First-principles data

HgZn3Te4 (P63mc) | GGA-PBEsol | energy of formation -0.33 eV per atom
GaIn3As4 (R3m) | GGA-PBE (remark: doubtful: it includes the strain energy of another functional's geometry) | energy of formation -0.24 eV per atom
HfZrCl6 (P-31m) | rev-vdW-DF2 | energy of formation -1.90 eV per atom
Sr2TiHfO6 (I4/m) | GGA-PBE (remark: doubtful: it includes the strain energy of another functional's geometry) | energy of formation -3.20 eV per atom
LiNaTe2 (P63/mmc) | MACE-MPA-0 (machine-learned potential) | energy of formation -0.70 eV per atom
Fe3ReGe8 (C222) | r²SCAN (remark: doubtful: it includes the strain energy of another functional's geometry) | energy of formation 0.13 eV per atom
FeCo2Ni (P4/mmm) | GGA-PBEsol | energy of formation -0.02 eV per atom
SnTi2BaO6 (P4/mmm) | GGA-PBEsol | energy of formation -2.75 eV per atom
PbSnLi2I6 (P4/mmm) | PET-MAD-S 1.6 (machine-learned potential) | energy of formation -0.74 eV per atom
LiGaTi2O6 (P4/mmm) | SevenNet-0 (machine-learned potential) | energy of formation -2.14 eV per atom
Ge2C (I4/mmm) | rev-vdW-DF2 | energy of formation 1.31 eV per atom
ReSeTe (P-3m1) | DFT-LDA (remark: doubtful: it relaxed to a cell whose proportions differ from the given one's by over 8%) | energy of formation 0.05 eV per atom
HfC (P63/mmc), started as wurtzite | DFT-LDA (remark: doubtful: it includes the strain energy of another functional's geometry) | energy of formation -0.73 eV per atom [experiment: HfC (NaCl type, Fm-3m): formation enthalpy = -219 kJ/mol, or -1.13 eV/atom]
Ge2SbGaSe5 (P3m1) | PET-OMat-S (machine-learned potential) (remark: doubtful: it includes the strain energy of another functional's geometry) | energy of formation -0.27 eV per atom
Ir6NbBaSi4 (P6/mmm) | GGA-PBEsol | energy of formation -0.43 eV per atom
HfZrTi2O8 (P422) | MACE-MPA-0 (machine-learned potential) | energy of formation -3.36 eV per atom
Co2Cr3Si (Fd-3m) | GGA-PBE | energy of formation -0.03 eV per atom
GaPt6Ni (P4/mmm) | SevenNet-0 (machine-learned potential) | energy of formation -0.25 eV per atom
SnHfSi2O8 (I-4m2) | GGA-PBE | energy of formation -2.64 eV per atom
GaCuS2 (Ama2) | r²SCAN | energy of formation -0.67 eV per atom
GeSi3O8 (P321), 50% unlike-species pairs, P321 ordering | MACE-MPA-0 (machine-learned potential) | energy of formation -2.67 eV per atom
BiSb (P63mc) | PBE+D4 | energy of formation 0.22 eV per atom
VTi2C2Si (P63mc) | PET-MAD-S 1.6 (machine-learned potential) | energy of formation -0.86 eV per atom
Pt12FeMn3 (P4/mmm) | PW91 (remark: doubtful: it includes the strain energy of another functional's geometry) | energy of formation -0.31 eV per atom
Al3B3N5As (P3m1) | TPSS (remark: doubtful: it includes the strain energy of another functional's geometry) | energy of formation -0.21 eV per atom
La2CF (R-3m) | r²SCAN (remark: doubtful: it includes the strain energy of another functional's geometry) | energy of formation -1.72 eV per atom
Al8ZrBa (C2/m) | PET-OMat-S (machine-learned potential) | energy of formation -0.14 eV per atom
K2AgVS4 (Fddd) | GGA-PBEsol | energy of formation -0.96 eV per atom
SnTi2Ba3O9 (Cmmm) | r2SCAN+rVV10 (remark: doubtful: it includes the strain energy of another functional's geometry) | energy of formation -3.22 eV per atom
GaScO3 (R-3) | DFT-LDA | energy of formation -3.01 eV per atom
CuNi2Co2 (R-3m) | r²SCAN (remark: doubtful: it includes the strain energy of another functional's geometry) | energy of formation 0.05 eV per atom
TiSnSr2O6 (Fm-3m) | MACE-MPA-0 (machine-learned potential) | energy of formation -2.82 eV per atom